DFT results

crystal & symmetry & method & result \\
\hline
IrIn$_3$Sn & C2/m, #12 & DFT-r2SCAN & interband ε2 (0.5 eV) 79; interband ε2 (0.75 eV) 59; interband ε2 (1 eV) 45; interband ε2 (1.25 eV) 37; interband ε2 (1.5 eV) 27; interband ε2 (2 eV) 17 \\
Ag3Te2 & P4mm & r²SCAN+rVV10 & interband ε2 (0.5 eV) 41; interband ε2 (0.75 eV) 9.0; interband ε2 (1 eV) 6.3; interband ε2 (1.25 eV) 7.5; interband ε2 (1.5 eV) 7.3; interband ε2 (2 eV) 3.5 \\
Y2Ni4SnGe3 & P-4m2 & DFT-r2SCAN & interband ε2 (3 eV) 9.8; interband ε2 (5 eV) 8.8 \\
Sr$_3$Rh$_4$Ga$_4$ & I-43m, #217 & DFT-r2SCAN & interband ε2 (0.5 eV) 71; interband ε2 (0.75 eV) 52; interband ε2 (1 eV) 27; interband ε2 (1.25 eV) 24; interband ε2 (1.5 eV) 18; interband ε2 (2 eV) 13 \\
Ti$_2$Pt$_3$Si$_4$ & Cmce, #64 & DFT-r2SCAN & interband ε2 (0.5 eV) 39; interband ε2 (0.75 eV) 36; interband ε2 (1 eV) 26; interband ε2 (1.25 eV) 26; interband ε2 (1.5 eV) 24; interband ε2 (2 eV) 23 \\
Sc$_2$IrGa & P4/mmm, #123 & DFT-r2SCAN & interband ε2 (3 eV) 13; interband ε2 (5 eV) 12 \\
Ca$_2$IrZn & R3m, #160 & r²SCAN+rVV10 & interband ε2 (3 eV) 6.0; interband ε2 (5 eV) 2.7 \\
Sc$_2$CoRh & P4/mmm, #123 & DFT-r2SCAN & interband ε2 (3 eV) 14; interband ε2 (5 eV) 13 \\